Compound & Case & Functional & Remark & Result \\
\hline
CH2F2/α-cristobalite SiO2(101), single-silanol density 4.9 nm⁻² & molecularly adsorbed at 0.61 per nm² & r2SCAN+rVV10 & - & surface preparation energy (distortion to the adsorption geometry) 0.05 eV; adsorbate contribution to the deformation energy 0.01 eV; interaction energy between the deformed adsorbate and the deformed surface -0.42 eV; non-local van der Waals contribution to the adsorption energy -0.14 eV; ΔZPE_ads 0.03 eV; highest adsorbate harmonic frequency 3143 cm⁻¹ \\
SOCl2 adsorbed on Si(100)-(2×1), with one OH and one H on each dimer, and every OH on the same side of the row & coverage 0.85 per nm², intact & r2SCAN+rVV10 & at best metastable, as a reacted form is lower in r2SCAN+rVV10 & surface preparation energy (distortion to the adsorption geometry) 0.09 eV; adsorbate contribution to the deformation energy 0.01 eV; interaction energy between the deformed adsorbate and the deformed surface -0.63 eV; non-local van der Waals contribution to the adsorption energy -0.25 eV; ΔZPE_ads 0.02 eV; highest adsorbate harmonic frequency 1216 cm⁻¹ \\
O2 on hydroxylated m-HfO2(-111) (2.3 terminal OH, 2.3 bridging OH, 2.3 H2O per nm²) & molecularly adsorbed at 0.76 per nm² & r2SCAN+rVV10 & - & surface preparation energy (distortion to the adsorption geometry) 0.01 eV; adsorbate contribution to the deformation energy 0.00 eV; interaction energy between the deformed adsorbate and the deformed surface -0.25 eV; non-local van der Waals contribution to the adsorption energy -0.13 eV; ΔZPE_ads 0.02 eV; highest adsorbate harmonic frequency 1610 cm⁻¹ \\
GaMe3 adsorbed on Si0.5Ge0.5(100)-(2×1), with one H on each dimer atom & molecularly adsorbed at 0.82 per nm² & r2SCAN+rVV10 & one random arrangement of the alloy; at best metastable, as a reacted form is lower in r2SCAN+rVV10 & surface preparation energy (distortion to the adsorption geometry) 0.02 eV; adsorbate contribution to the deformation energy 0.03 eV; interaction energy between the deformed adsorbate and the deformed surface -0.55 eV; non-local van der Waals contribution to the adsorption energy -0.31 eV \\
SiMe2(NMe2)2 adsorbed on TiN(111), with a full layer of NH in the places of the next N & molecularly adsorbed at 1.08 per nm² & r2SCAN+rVV10 & an idealized termination & surface preparation energy (distortion to the adsorption geometry) 0.02 eV; adsorbate contribution to the deformation energy 0.04 eV; interaction energy between the deformed adsorbate and the deformed surface -0.68 eV; non-local van der Waals contribution to the adsorption energy -0.51 eV \\
SiMe3(OEt) adsorbed on hydroxylated α-Al2O3(0001), with 15.3 bridging OH per nm² & molecularly adsorbed at 0.73 per nm² & r2SCAN+rVV10 & - & surface preparation energy (distortion to the adsorption geometry) 0.04 eV; adsorbate contribution to the deformation energy 0.06 eV; interaction energy between the deformed adsorbate and the deformed surface -0.92 eV; non-local van der Waals contribution to the adsorption energy -0.44 eV \\
(3-aminopropyl)triethoxysilane adsorbed on bare Ru(0001) & molecularly adsorbed at 0.63 per nm² & r2SCAN+rVV10 & - & surface preparation energy (distortion to the adsorption geometry) 0.17 eV; adsorbate contribution to the deformation energy 0.40 eV; interaction energy between the deformed adsorbate and the deformed surface -3.39 eV; non-local van der Waals contribution to the adsorption energy -1.22 eV \\